Formula	Space group	Method	Formation energy from the elements [eV per atom]
KCl2	I4/mmm	mBEEF	-1.5
ZnMg₂O₃	Cmcm, No. 63	r2SCAN meta-GGA	-2.6